amorphous Ge50S30Se20 / r2SCAN+rVV10 (remark: a learned potential made the glass) / density ρ: 4.157 g cm⁻³ / Young modulus: 36.7 GPa / average coordination number: 2.97 / mean nearest-neighbour bond distance: 2.412 Å / ΔE$_{f}$: -0.144 eV per atom
non-crystalline Si$_{32.3}$Ca$_{7.6}$O$_{36.1}$N$_{24.1}$ / r2SCAN+rVV10 (remark: a learned potential made the glass) / density ρ: 2.829 g cm⁻³ / Young modulus: 129 GPa / cation coordination number (mean): 4.44 / mean nearest-neighbour bond distance: 1.900 Å / ΔE$_{f}$: -2.24 eV per atom
non-crystalline Zr$_{23}$Y$_{18.1}$O$_{30.6}$N$_{28.3}$ / r²SCAN (remark: a learned potential made the glass) / ε$_{s}$: 24.2
non-crystalline SiB$_{0.265}$C$_{0.824}$N$_{0.853}$ (2.743 g/cc) / r²SCAN (remark: a learned potential made the glass) / ε$_{s}$: 9.58
amorphous Al51Si49 oxynitride with 13% N / r2SCAN+rVV10 (remark: a learned potential made the glass) / density ρ: 2.767 g cm⁻³ / Young modulus: 122 GPa / cation coordination number (mean): 4.17 / mean nearest-neighbour bond distance: 1.730 Å / ΔE$_{f}$: -2.78 eV per atom
non-crystalline Bi-Ga-Hf-Ti-O (cation ratio Bi:Ga:Hf:Ti = 58:19:18:5) / r2SCAN with HSE06's shift (remark: a learned potential made the glass) / computed Tauc optical gap: 3.56 eV / refractive index (633 nm): 2.272
amorphous Si94Al6 oxide / r²SCAN (remark: a learned potential made the glass) / ε$_{s}$: 3.98
amorphous Zn55In29Hf8Mg8 oxide / r²SCAN (remark: a learned potential made the glass) / ε$_{s}$: 14.9
non-crystalline antimony-selenium-sulfur (25 at.% Sb, 41.2 at.% Se and 33.8 at.% S) / r2SCAN+D3 (remark: a learned potential made the glass) / computed electronic band gap ignoring tail states: 0.77 eV
amorphous Sn63Ge27Zn10 oxide / r²SCAN (remark: a learned potential made the glass) / ε$_{s}$: 14.1
non-crystalline Hf-Zr-Y-O (cation ratio Hf:Zr:Y = 37:36:27) / r2SCAN+rVV10 (remark: a learned potential made the glass) / density ρ: 6.823 g cm⁻³ / Young modulus: 134 GPa / cation coordination number (mean): 6.49 / mean nearest-neighbour bond distance: 2.172 Å / ΔE$_{f}$: -3.74 eV per atom
non-crystalline germanium-arsenic-selenium (25 at.% Ge, 10 at.% As and 65 at.% Se) / r²SCAN (remark: a learned potential made the glass) / ε$_{s}$: 8.57
non-crystalline Si$_{14.6}$Al$_{11.3}$Hf$_{10.6}$O$_{55.2}$N$_{8.2}$ / r2SCAN+rVV10 (remark: a learned potential made the glass) / density ρ: 4.832 g cm⁻³ / Young modulus: 120 GPa / cation coordination number (mean): 4.73 / mean nearest-neighbour bond distance: 1.870 Å / ΔE$_{f}$: -2.95 eV per atom
non-crystalline gallium-arsenic-selenium-sulfur (21 at.% Ga, 47 at.% As, 10 at.% Se and 22 at.% S) / r2SCAN+rVV10 (remark: a learned potential made the glass) / density ρ: 4.343 g cm⁻³ / Young modulus: 36.7 GPa / average coordination number: 3.11 / mean nearest-neighbour bond distance: 2.417 Å / ΔE$_{f}$: -0.244 eV per atom
amorphous In47Zn31Ga22 oxide / r2SCAN with HSE06's shift (remark: a learned potential made the glass) / refractive index (633 nm): 2.072
non-crystalline Si$_{29.1}$Al$_{7.7}$O$_{49.9}$N$_{13.3}$ / r²SCAN (remark: a learned potential made the glass) / ε$_{s}$: 5.91
non-crystalline germanium-antimony-selenium (13 at.% Ge, 28 at.% Sb and 59 at.% Se) / r²SCAN (remark: a learned potential made the glass) / ε$_{s}$: 19.8
amorphous As16Se48Te36 / r2SCAN with HSE06's shift (remark: a learned potential made the glass) / refractive index (1550 nm): 3.631
non-crystalline Sn-Ga-Zn-In-O (cation ratio Sn:Ga:Zn:In = 56:19:16:9) / r²SCAN (remark: a learned potential made the glass) / ε$_{s}$: 15.1
non-crystalline Y-Zr-Hf-O (cation ratio Y:Zr:Hf = 41:38:21) / r2SCAN with HSE06's shift (remark: a learned potential made the glass) / computed Tauc optical gap: 5.28 eV / refractive index (633 nm): 2.070
non-crystalline silicon-carbon-oxygen-hydrogen (27 at.% Si, 35 at.% C, 10 at.% O and 28 at.% H, 2.338 g/cc) / r2SCAN with HSE06's shift (remark: a learned potential made the glass; this method failed a lab check: refractive index) / refractive index (633 nm): 2.165
non-crystalline Si$_{29.5}$B$_{9.7}$Ba$_{3}$O$_{20.2}$N$_{37.6}$ / r2SCAN+rVV10 (remark: a learned potential made the glass) / density ρ: 2.944 g cm⁻³ / Young modulus: 143 GPa / cation coordination number (mean): 4.04 / mean nearest-neighbour bond distance: 1.834 Å / ΔE$_{f}$: -1.64 eV per atom
non-crystalline Zr$_{17.4}$Al$_{11.9}$Hf$_{7.8}$O$_{52.2}$N$_{10.7}$ / r2SCAN with HSE06's shift (remark: a learned potential made the glass) / computed Tauc optical gap: 3.87 eV / refractive index (633 nm): 2.177
non-crystalline germanium-silicon-selenium (36 at.% Ge, 14 at.% Si and 50 at.% Se) / r²SCAN (remark: a learned potential made the glass) / ε$_{s}$: 14.9
amorphous Ti56Ta37Lu7 oxide / r2SCAN+rVV10 (remark: a learned potential made the glass) / density ρ: 5.917 g cm⁻³ / Young modulus: 96.7 GPa / cation coordination number (mean): 5.68 / mean nearest-neighbour bond distance: 1.970 Å / ΔE$_{f}$: -3.21 eV per atom
non-crystalline Hf-Lu-La-O (cation ratio Hf:Lu:La = 50:28:22) / r2SCAN+rVV10 (remark: a learned potential made the glass) / density ρ: 8.591 g cm⁻³ / Young modulus: 123 GPa / cation coordination number (mean): 6.39 / mean nearest-neighbour bond distance: 2.232 Å / ΔE$_{f}$: -3.76 eV per atom
amorphous Mg38Al31Si31 oxide / r²SCAN (remark: a learned potential made the glass) / ε$_{s}$: 7.87
non-crystalline germanium-tellurium-selenium (40 at.% Ge, 38.4 at.% Te and 21.6 at.% Se) / r2SCAN+D3 (remark: a learned potential made the glass) / formation energy E$_{f}$: -0.0271 eV per atom
non-crystalline Si$_{31.7}$Zr$_{2.8}$O$_{59}$N$_{6.6}$ / r2SCAN+rVV10 (remark: a learned potential made the glass) / density ρ: 2.514 g cm⁻³ / Young modulus: 78.2 GPa / cation coordination number (mean): 4.02 / mean nearest-neighbour bond distance: 1.666 Å / ΔE$_{f}$: -2.79 eV per atom
non-crystalline In-Zn-Sn-Hf-O (cation ratio In:Zn:Sn:Hf = 57:26:11:6) / r²SCAN (remark: a learned potential made the glass) / ε$_{s}$: 15.4
amorphous As24Sb23Si11.5S35.7Te5.8 / r2SCAN+D3 (remark: a learned potential made the glass) / formation energy E$_{f}$: -0.199 eV per atom
amorphous Si45Al37Y18 oxide / r2SCAN with HSE06's shift (remark: a learned potential made the glass) / computed Tauc optical gap: 6.53 eV / refractive index (633 nm): 1.632